Relaxed structures from a DFT study of an O vacancy holding one H in amorphous In-Si-Zn oxide (In:Si:Zn = 3:1:2)

They can include metastable forms and reference structures, such as a clean host or a free molecule. Learned potentials proposed many of the starting structures, and made any amorphous part.

A periodic cell (HIn30O84Si10Zn20, charge +1), relaxed in r2SCAN:
145
Lattice="12.1843 0 0 0 12.1843 0 0 0 12.1843" pbc="T T T"
In 10.159 4.958 0.028
Zn 9.882 10.836 0.269
Zn 6.684 9.604 0.436
In 6.592 3.672 0.458
O 10.533 6.968 0.642
In 3.633 11.386 0.711
O 5.79 11.362 0.693
Zn 3.495 2.33 0.768
In 3.635 8.109 0.756
O 0.827 2.485 0.959
O 1.502 10.907 1.004
O 8.39 10.016 1.199
O 7.308 7.489 1.349
O 1.565 8.351 1.298
In 0.573 0.498 1.418
O 10.687 0.059 1.467
O 5.441 2.214 1.469
Zn 9.138 8.139 1.547
O 8.388 1.277 1.57
O 2.864 0.84 1.949
O 1.363 5.552 1.876
Zn 6.525 0.708 2.085
O 3.554 3.952 2.061
O 3.935 6.605 2.079
In 12.132 7.369 2.108
O 10.46 4.722 2.167
O 3.876 9.709 2.221
In 0.201 3.846 2.308
O 7.031 4.394 2.427
Si 2.889 5.371 2.408
O 10.72 8.979 2.355
Si 9.678 0.837 2.5
Zn 7.22 6.29 2.814
In 1.806 10.135 2.995
Zn 8.069 10.606 2.955
O 10.307 2.179 3.179
In 5.268 3.262 3.402
Zn 8.464 3.303 3.364
O 6.473 11.575 3.537
O 0.674 11.996 3.528
Si 10.252 5.546 3.603
O 9.064 6.648 3.613
O 9.196 12.058 3.726
O 7.02 2.124 3.836
O 11.724 6.181 3.872
In 2.427 1.104 3.982
O 2.828 5.564 4.031
Zn 4.186 7.087 4.029
O 0.62 8.788 4.012
In 4.901 10.352 3.959
O 0.789 2.931 4.077
O 6.014 6.599 4.332
In 10.648 9.422 4.319
O 3.125 11.221 4.424
O 8.465 9.461 4.481
O 9.756 4.376 4.625
O 3.659 2.602 4.68
In 7.604 0.673 5.192
In 10.977 2.754 5.213
O 3.379 8.361 5.178
O 5.475 4.218 5.342
In 2.082 4.069 5.379
In 1.388 7.496 5.36
O 5.974 9.301 5.383
Zn 0.163 12.109 5.454
Si 6.088 5.673 5.668
Zn 8.909 6.872 5.754
Si 7.543 9.595 5.815
O 10.463 8.064 5.855
O 11.111 10.717 5.876
O 1.877 0.795 6.062
O 8.971 2.076 6.147
O 7.633 5.497 6.145
O 5.762 0.917 6.192
H 10.31 11.14 6.21
O 1.932 5.883 6.379
Zn 2.768 11.3 6.385
O 7.588 11.084 6.479
O 11.487 1.256 6.595
O 0.098 3.821 6.601
In 4.776 2.65 6.765
Zn 8.152 3.717 6.816
O 7.944 8.371 6.806
O 5.178 6.37 6.866
In 4.673 8.521 6.909
O 2.888 3.464 7.327
Si 11.024 7.707 7.335
O 0.448 7.945 7.287
O 10.458 6.202 7.4
In 1.121 2.151 7.548
O 4.189 10.587 7.481
In 5.784 11.834 7.831
O 6.453 3.614 7.903
In 1.619 9.624 7.937
In 10.091 1.641 8.137
In 2.779 5.865 8.163
O 9.387 3.679 8.396
In 11.391 4.695 8.42
Zn 5.955 5.413 8.469
O 3.154 8.035 8.497
O 5.92 8.904 8.623
O 4.927 1.483 8.709
O 10.469 8.502 8.671
O 8.237 0.927 8.844
In 7.945 8.441 8.905
O 8.745 10.466 9.042
O 11.363 12.131 9.021
O 1.796 0.852 9.088
O 11.894 2.738 9.144
Zn 6.695 2.304 9.273
O 1.117 5.405 9.35
O 4.258 5.244 9.442
O 7.293 6.347 9.408
Zn 10.655 10.368 9.401
Zn 8.622 4.941 9.653
O 1.063 10.551 9.841
Si 8.112 11.75 9.77
Si 0.622 12.148 9.82
Zn 3.438 1.652 9.916
O 6.486 11.531 9.883
In 4.426 9.011 9.958
O 10.359 5.696 10.172
In 10.517 7.714 10.801
Si 1.106 5.913 10.913
O 8.442 8.224 10.932
Si 3.907 4.862 10.996
O 0.544 7.442 10.952
O 3.34 3.35 11.138
O 6.964 2.143 11.188
In 0.024 2.694 11.208
O 8.878 12.017 11.17
O 0.409 0.573 11.306
O 11.05 9.751 11.314
Zn 5.836 0.52 11.417
O 2.715 5.97 11.414
O 3.897 0.73 11.528
O 3.158 9.611 11.463
In 6.981 6.746 11.569
O 0.238 4.802 11.724
O 8.073 4.898 11.716
O 5.445 8.282 11.704
In 0.959 9.467 11.718
Zn 8.845 1.657 11.848
O 10.242 2.915 11.812
O 5.276 5.153 11.828

A periodic cell (HIn30O84Si10Zn20, charge +1), relaxed in HSE06:
145
Lattice="12.1843 0 0 0 12.1843 0 0 0 12.1843" pbc="T T T"
In 10.142 4.954 0.021
Zn 9.87 10.837 0.28
In 6.566 3.677 0.443
Zn 6.686 9.584 0.472
O 10.533 6.955 0.645
O 5.777 11.337 0.685
In 3.631 11.389 0.714
Zn 3.525 2.321 0.757
In 3.622 8.127 0.791
O 0.746 2.481 0.973
O 1.507 10.911 0.999
O 8.399 10 1.229
O 7.306 7.485 1.339
O 1.551 8.362 1.309
In 0.573 0.498 1.416
O 10.69 0.051 1.487
O 5.454 2.207 1.469
O 8.404 1.28 1.577
Zn 9.146 8.125 1.57
O 2.851 0.847 1.935
O 1.373 5.531 1.877
O 3.586 3.954 2.026
Zn 6.54 0.717 2.112
O 10.428 4.688 2.145
O 3.918 6.608 2.077
In 12.136 7.354 2.097
O 3.868 9.72 2.231
In 0.188 3.857 2.322
O 7.014 4.381 2.41
Si 2.9 5.353 2.395
O 10.741 8.95 2.384
Si 9.684 0.837 2.511
Zn 7.203 6.278 2.799
In 1.8 10.147 2.988
Zn 8.083 10.605 2.986
O 10.31 2.17 3.2
Zn 8.464 3.288 3.336
In 5.273 3.26 3.399
O 6.463 11.556 3.535
O 0.695 12.009 3.51
Si 10.229 5.537 3.566
O 9.049 6.641 3.595
O 9.181 12.075 3.736
O 7.016 2.115 3.827
O 11.697 6.168 3.812
In 2.442 1.103 3.973
O 2.862 5.514 4.016
Zn 4.177 7.039 4.05
O 0.655 8.796 4.04
In 4.9 10.341 3.972
O 0.777 2.965 4.089
O 6.015 6.583 4.328
In 10.675 9.374 4.337
O 3.132 11.223 4.401
O 8.5 9.461 4.506
O 9.75 4.38 4.604
O 3.667 2.598 4.653
In 7.618 0.692 5.197
In 10.978 2.79 5.221
O 3.426 8.368 5.185
O 5.486 4.217 5.347
In 2.08 4.081 5.378
In 1.446 7.591 5.436
O 6.001 9.292 5.369
Zn 0.146 12.136 5.424
Si 6.099 5.672 5.669
Zn 8.913 6.88 5.759
Si 7.557 9.605 5.82
O 11.121 10.722 5.838
O 10.483 8.048 5.883
O 1.864 0.791 6.039
O 8.975 2.09 6.149
O 7.641 5.501 6.143
O 5.803 0.963 6.211
H 10.316 11.115 6.184
O 1.988 5.918 6.354
Zn 2.773 11.301 6.361
O 7.583 11.097 6.47
O 11.482 1.28 6.585
O 0.105 3.832 6.615
In 4.779 2.667 6.764
Zn 8.143 3.719 6.835
O 7.953 8.393 6.826
O 5.202 6.39 6.856
In 4.708 8.538 6.915
O 2.877 3.436 7.286
O 0.46 7.954 7.326
O 10.479 6.2 7.431
Si 11.037 7.701 7.366
O 4.235 10.6 7.401
In 1.119 2.145 7.53
In 5.779 11.857 7.817
O 6.444 3.626 7.921
In 1.624 9.655 7.959
In 10.102 1.656 8.13
In 2.733 5.915 8.177
O 9.393 3.684 8.402
In 11.384 4.681 8.433
Zn 5.93 5.425 8.471
O 3.16 8.052 8.499
O 4.915 1.486 8.696
O 10.483 8.502 8.691
O 5.901 8.898 8.658
O 8.272 0.94 8.851
In 7.926 8.452 8.916
O 8.742 10.466 9.044
O 11.362 12.13 9.021
O 1.787 0.848 9.072
O 11.899 2.732 9.142
Zn 6.685 2.287 9.27
O 1.092 5.423 9.347
O 4.215 5.248 9.418
O 7.274 6.354 9.415
Zn 10.65 10.369 9.424
Zn 8.622 4.963 9.651
O 6.496 11.565 9.845
Si 8.121 11.76 9.758
Si 0.617 12.157 9.816
Zn 3.432 1.634 9.912
O 1.059 10.56 9.854
In 4.417 8.938 9.994
O 10.354 5.702 10.185
In 10.514 7.711 10.813
Si 1.09 5.905 10.917
O 8.443 8.213 10.921
Si 3.889 4.851 10.974
O 0.538 7.436 10.975
O 3.341 3.337 11.12
O 6.95 2.143 11.192
In 12.172 2.688 11.212
O 8.865 12.007 11.17
O 0.413 0.588 11.296
O 11.053 9.741 11.331
Zn 5.841 0.498 11.419
O 2.698 5.947 11.4
O 3.902 0.714 11.524
O 3.151 9.585 11.47
In 6.984 6.745 11.568
O 0.226 4.79 11.714
O 8.057 4.904 11.725
O 5.429 8.254 11.729
In 0.957 9.466 11.724
Zn 8.827 1.652 11.847
O 10.208 2.927 11.763
O 5.266 5.139 11.786

A periodic cell (HIn30O84Si10Zn20, charge +1), relaxed in r2SCAN:
145
Lattice="12.1843 0 0 0 12.1843 0 0 0 12.1843" pbc="T T T"
In 10.139 5.006 0
Zn 9.927 10.897 0.213
Zn 6.782 9.587 0.448
In 6.596 3.677 0.46
O 10.409 7.028 0.593
In 3.674 11.401 0.744
O 5.843 11.354 0.662
Zn 3.491 2.321 0.776
In 3.688 8.148 0.821
O 0.852 2.412 0.896
O 1.554 10.919 0.997
O 8.476 10.056 1.244
In 0.537 0.448 1.409
O 7.326 7.572 1.35
O 10.649 0.143 1.47
O 5.43 2.244 1.502
O 8.339 1.306 1.576
O 1.611 8.401 1.58
O 1.327 5.541 1.746
Zn 9.198 8.223 1.669
In 12.082 7.292 1.86
Zn 6.492 0.686 1.986
O 2.883 0.836 1.975
O 3.493 3.949 2.108
O 3.929 6.575 2.066
In 0.233 3.778 2.243
O 10.646 4.897 2.169
O 3.942 9.749 2.23
O 7.054 4.435 2.413
Si 2.825 5.384 2.362
Si 9.646 0.92 2.503
O 10.862 8.919 2.553
Zn 7.244 6.331 2.79
In 1.797 10.113 2.98
Zn 8.079 10.696 2.961
O 10.264 2.291 3.151
In 5.261 3.257 3.429
Zn 8.466 3.414 3.435
O 6.477 11.666 3.531
O 0.614 11.961 3.525
Si 10.366 5.668 3.619
O 9.117 6.699 3.567
O 9.204 12.139 3.748
O 11.84 6.355 3.904
In 2.357 1.065 3.996
O 7.042 2.253 3.952
O 2.612 5.627 3.97
Zn 4.167 7.083 4.011
In 4.912 10.449 3.971
O 0.798 2.949 4.065
O 5.989 6.589 4.289
O 3.081 11.185 4.427
O 0.708 9.093 4.52
O 8.409 9.487 4.459
In 10.58 9.534 4.465
O 9.867 4.495 4.627
O 3.652 2.532 4.674
In 7.619 0.717 5.213
In 11.025 2.851 5.204
In 1.337 7.135 5.203
O 3.273 8.275 5.155
H 0.975 9.586 5.327
In 2.18 3.983 5.426
O 5.314 4.28 5.366
O 5.92 9.29 5.354
Zn 12.173 12.072 5.482
Si 6.051 5.691 5.648
Zn 8.878 6.84 5.762
O 10.457 7.986 5.824
Si 7.487 9.593 5.793
O 1.762 0.722 6.044
O 7.613 5.437 6.033
O 8.973 2.141 6.149
O 11.041 10.693 6.096
O 5.762 0.899 6.205
O 2.339 5.808 6.369
Zn 2.688 11.285 6.402
O 7.511 11.075 6.465
O 11.465 1.352 6.562
O 0.156 3.903 6.625
In 4.777 2.605 6.804
Zn 8.112 3.729 6.848
O 7.929 8.377 6.781
O 5.275 6.46 6.876
In 4.57 8.521 6.864
O 0.496 7.651 7.182
Si 11.047 7.602 7.285
O 2.868 3.248 7.363
O 10.353 6.156 7.412
O 4.12 10.586 7.434
In 1.081 2.098 7.567
In 5.769 11.77 7.823
O 6.412 3.618 7.922
In 1.497 9.521 7.912
Zn 10.494 10.524 7.943
In 10.061 1.673 8.1
In 2.655 6.001 8.285
O 9.335 3.703 8.441
In 11.347 4.695 8.452
Zn 5.889 5.423 8.473
O 3.099 8.082 8.554
O 10.625 8.56 8.551
O 5.848 8.972 8.573
O 8.241 0.921 8.821
O 4.947 1.406 8.754
In 7.853 8.481 8.876
O 8.789 10.464 8.901
O 11.31 12.089 8.87
O 1.701 0.801 9.138
O 11.831 2.734 9.14
Zn 6.697 2.284 9.274
O 4.19 5.235 9.43
O 1.02 5.46 9.406
O 7.231 6.386 9.403
Zn 8.603 5.03 9.64
Si 8.181 11.714 9.712
O 1.027 10.483 9.819
O 6.553 11.463 9.85
Si 0.49 12.043 9.783
Zn 3.388 1.576 9.895
In 4.417 9.019 9.979
O 10.332 5.82 10.169
In 10.488 7.892 10.739
O 8.381 8.32 10.881
Si 3.899 4.814 10.989
Si 1.067 5.863 11.003
O 3.37 3.291 11.137
O 8.889 12.008 11.134
O 6.947 2.133 11.194
In 12.107 2.596 11.197
O 0.55 7.39 11.206
O 0.203 0.464 11.27
Zn 5.845 0.465 11.32
O 2.685 5.877 11.438
O 3.915 0.685 11.514
O 3.143 9.563 11.505
In 6.993 6.779 11.579
O 11.128 9.654 11.633
O 0.165 4.721 11.726
O 8.056 4.932 11.709
O 5.451 8.295 11.707
In 0.983 9.487 11.74
Zn 8.811 1.641 11.839
O 5.27 5.136 11.806
O 10.183 2.937 11.869

A periodic cell (HIn30O84Si10Zn20, charge +1), relaxed in HSE06:
145
Lattice="12.1843 0 0 0 12.1843 0 0 0 12.1843" pbc="T T T"
In 10.139 5.011 0.005
Zn 9.915 10.892 0.213
In 6.581 3.695 0.445
Zn 6.76 9.596 0.484
O 10.429 7.021 0.603
O 5.826 11.359 0.674
Zn 3.512 2.328 0.769
In 3.671 8.166 0.847
In 3.672 11.418 0.75
O 0.794 2.41 0.904
O 1.564 10.93 0.983
O 7.333 7.561 1.347
O 8.469 10.05 1.255
In 0.538 0.448 1.403
O 10.658 0.132 1.483
O 5.433 2.263 1.497
O 8.356 1.289 1.57
O 1.592 8.421 1.584
Zn 9.202 8.22 1.662
O 1.329 5.551 1.761
In 12.079 7.306 1.878
Zn 6.506 0.724 2.035
O 2.871 0.85 1.964
O 3.503 3.972 2.104
O 3.909 6.596 2.078
In 0.247 3.795 2.244
O 10.651 4.885 2.174
O 3.936 9.763 2.233
O 7.051 4.423 2.403
Si 2.825 5.394 2.372
Si 9.651 0.91 2.506
O 10.855 8.909 2.578
Zn 7.255 6.317 2.789
In 1.792 10.13 2.969
Zn 8.09 10.692 2.98
O 10.252 2.28 3.162
In 5.261 3.262 3.424
Zn 8.466 3.386 3.407
O 6.472 11.646 3.534
O 0.633 11.965 3.505
Si 10.372 5.66 3.619
O 9.122 6.685 3.577
O 9.198 12.143 3.753
O 7.028 2.215 3.901
O 11.839 6.359 3.9
In 2.367 1.062 3.988
O 2.616 5.622 3.981
Zn 4.174 7.062 4.034
In 4.912 10.444 3.974
O 0.786 2.97 4.063
O 5.995 6.563 4.29
O 3.089 11.187 4.403
O 0.735 9.082 4.508
O 8.423 9.484 4.478
In 10.586 9.497 4.485
O 3.646 2.542 4.643
O 9.876 4.49 4.624
In 7.622 0.729 5.211
In 11.025 2.857 5.201
In 1.356 7.133 5.209
O 3.281 8.248 5.187
O 5.927 9.273 5.334
H 0.985 9.571 5.315
In 2.172 3.966 5.425
O 5.341 4.263 5.369
Zn 12.165 12.068 5.465
Si 6.059 5.681 5.655
Zn 8.873 6.851 5.769
O 10.458 7.971 5.85
Si 7.481 9.599 5.794
O 1.748 0.716 6.018
O 8.962 2.149 6.145
O 7.615 5.446 6.054
O 11.057 10.673 6.083
O 5.798 0.948 6.223
O 2.292 5.776 6.385
Zn 2.689 11.28 6.381
O 11.448 1.35 6.546
O 7.486 11.083 6.451
O 0.148 3.871 6.635
In 4.786 2.623 6.816
O 7.92 8.396 6.797
Zn 8.108 3.732 6.869
O 5.269 6.458 6.865
In 4.584 8.532 6.868
O 0.515 7.67 7.17
O 2.862 3.199 7.323
Si 11.071 7.603 7.302
O 10.392 6.159 7.445
O 4.171 10.599 7.358
In 1.071 2.076 7.551
In 5.765 11.798 7.81
O 6.406 3.63 7.942
In 1.495 9.536 7.911
Zn 10.503 10.522 7.94
In 10.068 1.689 8.089
In 2.626 6.039 8.285
O 9.348 3.711 8.444
In 11.358 4.68 8.457
Zn 5.871 5.436 8.481
O 3.096 8.094 8.554
O 10.673 8.568 8.563
O 5.817 8.944 8.607
O 4.943 1.409 8.749
O 8.27 0.933 8.82
In 7.825 8.495 8.884
O 8.783 10.464 8.888
O 11.313 12.094 8.859
O 1.699 0.796 9.121
O 11.835 2.727 9.14
Zn 6.694 2.272 9.276
O 4.154 5.244 9.413
O 1.011 5.469 9.405
O 7.22 6.392 9.412
Zn 8.617 5.057 9.64
Si 8.191 11.723 9.696
O 1.019 10.491 9.823
O 6.563 11.49 9.82
Si 0.487 12.051 9.774
Zn 3.385 1.565 9.895
In 4.401 8.951 10.011
O 10.341 5.822 10.187
In 10.499 7.887 10.742
O 8.399 8.303 10.859
Si 3.884 4.814 10.974
Si 1.059 5.863 11.002
O 3.369 3.291 11.127
O 8.889 12.002 11.122
O 6.942 2.141 11.201
In 12.078 2.598 11.2
O 0.556 7.393 11.2
O 0.205 0.48 11.255
Zn 5.853 0.456 11.329
O 2.674 5.868 11.431
O 3.921 0.678 11.511
O 3.134 9.534 11.509
In 7.006 6.791 11.58
O 0.166 4.719 11.724
O 8.054 4.949 11.724
O 5.443 8.281 11.734
In 0.98 9.493 11.737
O 11.131 9.637 11.654
Zn 8.802 1.638 11.836
O 10.163 2.954 11.845
O 5.262 5.131 11.775

A periodic cell (HIn30O84Si10Zn20, charge +1), relaxed in r2SCAN:
145
Lattice="12.1843 0 0 0 12.1843 0 0 0 12.1843" pbc="T T T"
Zn 9.944 10.838 0.293
In 6.614 3.661 0.431
Zn 6.777 9.644 0.362
Zn 3.587 2.293 0.719
O 10.591 7.005 0.665
O 5.854 11.363 0.705
In 3.651 8.136 0.775
In 3.683 11.426 0.766
O 0.69 2.594 1.001
O 1.535 10.993 1.091
O 8.435 10.014 1.232
O 7.303 7.499 1.322
In 0.582 0.594 1.429
O 1.553 8.369 1.355
O 10.718 0.061 1.504
O 5.507 2.166 1.464
O 8.437 1.327 1.63
Zn 9.153 8.138 1.603
O 1.403 5.558 1.802
O 2.846 0.914 1.949
O 3.617 3.9 1.911
O 3.993 6.535 1.934
Zn 6.559 0.663 2.127
O 10.223 4.586 2.082
In 12.121 7.437 2.233
O 3.881 9.748 2.176
Si 2.931 5.302 2.262
In 0.138 3.978 2.368
O 6.986 4.365 2.413
Si 9.713 0.801 2.554
O 10.656 8.953 2.557
Zn 7.146 6.262 2.744
In 1.78 10.153 3.018
Zn 8.025 10.529 2.995
O 10.339 2.113 3.281
Zn 8.445 3.203 3.278
In 5.25 3.241 3.383
Si 10.108 5.467 3.491
O 8.991 6.633 3.537
O 6.442 11.511 3.568
O 0.63 12.06 3.565
O 11.649 5.949 3.684
O 9.183 11.985 3.735
O 6.985 2.088 3.883
O 2.97 5.412 3.884
Zn 4.198 6.944 3.908
In 2.383 1.134 4.006
In 4.851 10.263 3.962
O 0.804 3.001 4.091
O 0.614 8.8 4.08
O 6.047 6.641 4.335
O 3.099 11.25 4.39
In 10.581 9.586 4.475
O 9.644 4.352 4.583
O 8.33 9.39 4.574
O 3.673 2.584 4.699
O 3.552 8.446 4.799
In 7.634 0.661 5.237
In 11.008 2.893 5.228
In 2.107 4.193 5.347
O 5.451 4.259 5.345
Zn 12.093 0.002 5.402
Zn 8.764 6.98 5.585
In 1.582 7.889 5.603
O 5.844 9.475 5.596
Si 6.079 5.709 5.67
O 10.404 8.005 5.827
Si 7.443 9.643 5.914
O 10.972 10.818 6.028
O 1.816 0.742 6.096
O 5.722 0.792 6.231
O 8.965 2.096 6.186
O 7.618 5.545 6.159
O 2.421 6.133 6.22
Zn 2.442 11.206 6.257
O 11.516 1.427 6.597
O 0.238 3.965 6.595
O 7.635 11.12 6.567
In 4.825 2.604 6.734
Zn 8.206 3.778 6.8
In 4.395 8.463 6.826
O 5.218 6.446 6.891
O 7.781 8.399 6.908
O 2.431 9.502 6.917
O 2.937 3.49 7.288
O 10.3 5.991 7.259
O 0.362 7.518 7.332
Si 10.92 7.465 7.26
In 1.147 2.186 7.549
O 6.474 3.591 7.88
In 5.939 11.801 7.93
H 0.059 9.945 7.986
Zn 10.714 10.582 7.971
In 2.872 5.624 8.095
In 10.124 1.693 8.161
O 5.159 9.851 8.271
In 11.392 4.727 8.437
Zn 6.029 5.404 8.449
O 9.365 3.695 8.45
O 10.362 8.298 8.569
O 5.01 1.406 8.747
In 1.333 8.896 8.696
O 3.23 7.802 8.766
O 8.307 0.913 8.862
In 8.229 8.452 8.901
O 8.979 10.502 8.948
O 11.431 0.013 8.976
O 1.828 0.889 9.085
O 11.933 2.808 9.126
Zn 6.784 2.31 9.272
O 1.168 5.385 9.26
O 4.349 5.099 9.407
O 7.275 6.484 9.374
Zn 8.632 5.024 9.64
Si 8.323 11.722 9.781
Si 0.647 12.165 9.836
Zn 3.474 1.601 9.919
In 4.422 9.079 9.997
O 1.279 10.655 10.014
O 6.707 11.43 9.954
O 10.354 5.846 10.137
O 0.718 7.572 10.658
Si 1.179 5.971 10.793
In 10.569 7.856 10.829
Si 3.948 4.818 10.966
O 8.44 8.326 10.952
O 3.354 3.315 11.113
O 7.029 2.133 11.186
In 0.046 2.766 11.203
O 9.027 12.037 11.194
O 0.428 0.66 11.304
O 2.764 5.954 11.331
Zn 5.947 0.477 11.408
O 3.994 0.696 11.52
In 6.991 6.777 11.548
O 3.18 9.613 11.549
O 0.244 4.938 11.621
O 5.503 8.336 11.613
O 11.151 9.686 11.569
O 10.23 2.999 11.67
O 8.072 4.943 11.66
O 5.304 5.138 11.804
Zn 8.919 1.668 11.886
In 0.982 9.576 11.855
In 10.175 5.027 12.156

A periodic cell (HIn30O84Si10Zn20, charge +1), relaxed in HSE06:
145
Lattice="12.1843 0 0 0 12.1843 0 0 0 12.1843" pbc="T T T"
Zn 9.934 10.832 0.301
In 6.603 3.666 0.424
Zn 6.763 9.634 0.395
Zn 3.601 2.295 0.722
O 10.592 6.998 0.669
O 5.838 11.355 0.7
In 3.633 8.153 0.789
In 3.679 11.433 0.77
O 0.666 2.575 0.992
O 1.537 11 1.089
O 7.289 7.498 1.308
O 1.537 8.38 1.347
O 8.431 10.004 1.255
In 0.577 0.589 1.432
O 10.718 0.054 1.529
O 5.514 2.172 1.467
O 8.438 1.304 1.629
Zn 9.151 8.13 1.601
O 1.421 5.554 1.799
O 3.644 3.916 1.912
O 3.983 6.555 1.937
O 2.849 0.913 1.952
Zn 6.561 0.661 2.135
O 10.281 4.589 2.077
In 12.114 7.453 2.222
O 3.867 9.756 2.184
In 0.17 3.984 2.344
Si 2.944 5.308 2.264
O 6.993 4.348 2.403
Si 9.702 0.797 2.566
O 10.65 8.938 2.59
Zn 7.143 6.246 2.723
In 1.776 10.17 3.014
Zn 8.039 10.524 3.028
O 10.311 2.11 3.298
Zn 8.447 3.198 3.299
In 5.257 3.235 3.381
Si 10.132 5.476 3.476
O 8.993 6.618 3.505
O 6.43 11.49 3.561
O 0.651 12.077 3.551
O 11.654 5.991 3.676
O 9.165 11.995 3.753
O 6.977 2.079 3.882
O 2.972 5.409 3.883
Zn 4.199 6.936 3.921
In 2.4 1.127 4.005
In 4.843 10.263 3.968
O 0.795 3.032 4.08
O 0.641 8.814 4.084
O 6.052 6.629 4.325
O 3.1 11.247 4.389
In 10.602 9.545 4.502
O 9.671 4.364 4.567
O 8.327 9.374 4.609
O 3.674 2.584 4.684
O 3.566 8.439 4.82
In 11.028 2.922 5.216
In 7.63 0.683 5.252
In 2.113 4.188 5.342
O 5.462 4.256 5.344
Zn 12.077 0.02 5.377
Zn 8.716 7.027 5.532
In 1.596 7.893 5.604
O 5.831 9.494 5.608
Si 6.082 5.709 5.666
O 10.375 7.983 5.848
Si 7.427 9.659 5.934
O 11.011 10.797 6.014
O 1.797 0.739 6.082
O 5.728 0.815 6.25
O 8.949 2.115 6.187
O 7.621 5.565 6.151
O 2.405 6.124 6.22
Zn 2.435 11.203 6.251
O 11.498 1.444 6.574
O 0.262 3.944 6.6
O 7.618 11.14 6.567
In 4.836 2.62 6.742
Zn 8.207 3.799 6.821
In 4.392 8.475 6.837
O 5.218 6.457 6.874
O 7.746 8.426 6.941
O 2.42 9.498 6.915
O 2.944 3.481 7.272
O 10.348 5.957 7.267
Si 10.924 7.44 7.265
O 0.362 7.535 7.311
In 1.141 2.173 7.536
O 6.469 3.605 7.891
In 5.919 11.805 7.931
H 0.042 9.913 8.028
Zn 10.716 10.604 7.958
In 10.125 1.712 8.139
In 2.851 5.612 8.087
O 5.095 9.888 8.282
Zn 6.012 5.425 8.445
O 9.37 3.696 8.463
In 11.403 4.71 8.456
O 10.362 8.257 8.577
O 5.015 1.403 8.75
In 1.336 8.888 8.687
O 3.226 7.808 8.762
O 8.34 0.92 8.866
In 8.258 8.441 8.906
O 8.988 10.5 8.941
O 11.445 0.026 8.951
O 1.83 0.888 9.072
O 11.936 2.799 9.123
Zn 6.79 2.296 9.267
O 1.164 5.386 9.257
O 4.328 5.109 9.395
O 7.277 6.482 9.377
Zn 8.644 5.037 9.653
Si 8.338 11.724 9.768
Si 0.649 12.167 9.821
Zn 3.475 1.594 9.922
O 6.722 11.448 9.927
In 4.405 9.07 10.002
O 1.276 10.656 10.008
O 10.367 5.836 10.157
O 0.718 7.559 10.662
Si 1.177 5.96 10.793
In 10.583 7.843 10.84
O 8.462 8.304 10.942
Si 3.946 4.817 10.955
O 3.375 3.312 11.108
O 7.025 2.137 11.192
In 0.016 2.749 11.201
O 9.029 12.025 11.187
O 0.425 0.659 11.287
O 2.759 5.939 11.324
Zn 5.946 0.467 11.402
O 3.994 0.688 11.523
In 6.995 6.785 11.538
O 0.25 4.918 11.614
O 5.494 8.334 11.601
O 3.176 9.607 11.554
O 11.156 9.662 11.6
O 10.217 3.002 11.671
O 8.07 4.954 11.677
O 5.308 5.136 11.78
In 0.984 9.59 11.849
Zn 8.909 1.658 11.887
In 10.172 5.023 12.16
